DFT results

Formula, Space group, Functional, Result
Ga4Co3Sc2, Fmmm, DFT-r2SCAN, avg. Bader charge (Sc) 1.51 e; avg. Bader charge (Co) -0.52 e; avg. Bader charge (Ga) -0.36 e
In3Te, Imm2, r2SCAN+rVV10, volumetric mass density 6.79 g/cm³
C7H14Cl2O3, Pmn21, r2SCAN+rVV10, electron effective mass along [001] 2.4 m_0; electron mass parallel to the a-axis 7.3 m_0
Zr3CuO, Cmcm, DFT-r2SCAN, reflectance (λ = 450 nm) 50 %; reflectance (λ = 550 nm) 54 %; reflectance (λ = 633 nm) 57 %; reflectance (λ = 650 nm) 57 %
Er4Te4O26S4, P-1, DFT-r2SCAN, electron effective mass along [001] 0.52 m_0; electron effective mass me* at 2° from a 4.1 m_0; electron effective mass perpendicular to the ac plane 17 m_0
Ti3Mn3Sb2O16, P1, r2SCAN+U, shortest Mn–O distance 1.87 Å; shortest Ti–O distance 1.89 Å; shortest Sb–O distance 1.93 Å
Ga2Cd2PdMgGd3, Amm2, DFT-r2SCAN, principal EFG component Vzz at the Mg site -0.35 ×10²¹ V/m²; η of the EFG at Mg 0.04; Mg quadrupolar coupling constant CQ (absolute value) 1.69 MHz; highest-frequency Mg NQR line 0.507 MHz; principal EFG component Vzz at the Pd site 4.76 ×10²¹ V/m²; η of the EFG at Pd 0.84
Mn2TiB2, I4/mmm, DFT-r2SCAN, net magnetic moment μ 0.00 Bohr magnetons per atom
Ti2IrZn5, Pbam, DFT-r2SCAN, Fermi-level density of states g(EF) in the presence of SOC 0.49 per eV per atom; spin-orbit-corrected cohesive energy E_coh 3.20 eV atom⁻¹
K3Fe2P3O12, C2/c, r2SCAN+U, average Bader volume of K 20.2 Å³; average Bader volume of Fe 8.3 Å³; average Bader volume of P 2.8 Å³; average Bader volume of O 16.2 Å³
ordered Mg0.75Cd0.25Te, P-4m2, r2SCAN+rVV10 shifted to the HSE06 gap, long-wavelength refractive index 2.36; optical permittivity ε_opt 5.57; refractive index at 589 nm 2.54; Δn(λ → ∞) 0.001; birefringence at a wavelength of 589 nm 0.004; Abbe number 9.4
Fe2WSi, P4/mmm, r2SCAN + spin-orbit coupling, Fe orbital moment for magnetization along the c axis 0.092 μB; orbital contribution to the Fe magnetic moment with spins oriented along the a axis 0.077 μB
InGaAl2Cl8, P-3m1, r2SCAN+rVV10 shifted to the HSE06 gap, photon energy at which the direct absorption coefficient reaches 1 μm⁻¹ 5.03 eV; calculated offset of the absorption onset above the band gap 0.32 eV; photon energy at which the direct absorption coefficient reaches 10 μm⁻¹ 5.51 eV; absorption coefficient at 589 nm from direct transitions 0.00 per μm; η_max of an ideal 0.5 μm thick solar cell (direct transitions only) 0.0 %
apatite-type Sr5As3O12F, -, DFT-r2SCAN, ∂Eg/∂p 53.3 meV/GPa; calculated change in band gap per unit volumetric strain -4.01 eV; calculated logarithmic volume derivative of the minimum direct bandgap -4.03 eV; K 75.4 GPa
EuHAsO4, P2/c, DFT-r2SCAN, 5d-projected electron count per Eu site in the occupied bands 0.7; barycentre of the filled part of the Eu 5d band referenced to the Fermi energy -6.89 eV; 4f-projected electron count per Eu site in the occupied bands 6.8; barycentre of the filled part of the Eu 4f band referenced to the Fermi energy -0.09 eV; 1s-projected electron count per H site in the occupied bands 0.3; barycentre of the filled part of the H 1s band referenced to the Fermi energy -10.53 eV
PuAgYS4, Imma, DFT-HSE06, calculated lowest direct bandgap 1.57 eV